First-principles data

Li4ScF7 (F-43m); diffusion Monte Carlo on cohesion (with LDA's fixed nodes, against r2SCAN); correction by diffusion Monte Carlo to the cohesive energy 0.05 eV per atom
Co3ScSiC (P6/mmm); DFT (r2SCAN); shear modulus 122.3 GPa; Young's modulus 311 GPa
Cu3Ti (Pmmn), (012)-oriented surface; DFT (r2SCAN); surface energy 2.07 J/m2
Al2InN3 (Cmc2_1), (130)-oriented surface; DFT (r2SCAN); ionization energy 5.37 eV
Cr2F5 (C2/c); DFT (r2SCAN); density 3.71 g/cm³; energy above competing phases 28 meV/atom; cohesive energy 4.55 eV/atom
Ba2Pb (Pnma); DFT (r2SCAN); net moment 0.00 μB/atom
Be2GeSiP4 (I-4); a learned potential, harmonic, on a structure that the potential relaxed and DFT didn't; lowest optical phonon at Γ (negative if imaginary) by a learned potential 166 cm⁻¹; highest phonon at Γ without the LO shift by a learned potential 622 cm⁻¹; lowest phonon among the waves that double the cell (negative if imaginary) by a learned potential 111 cm⁻¹; most imaginary phonon (negative, or 0 if there is none) by a learned potential 0 cm⁻¹; top of the phonon spectrum by a learned potential 639 cm⁻¹; mean phonon frequency by a learned potential 369 cm⁻¹
V3O8H (P2_1/m); the RPA on the volume (on r2SCAN's orbitals); volume by the RPA 11.27 Å³ per atom